Simulation summary

reaction RuO(Cp)* → Ru(Cp)* + O* on Ru(10-15) by harmonic transition-state theory on RPBE//rev-vdW-DF2 -> log10 of the forward rate coefficient in s⁻¹ at 200 °C 10.8, log10 of the forward rate coefficient in s⁻¹ at 300 °C 11.1, log10 of the forward rate coefficient in s⁻¹ at 400 °C 11.4, log₁₀(k_−1/s⁻¹), reverse step, per site with θ = 1 for each reacting adsorbate, T = 300 °C 4.1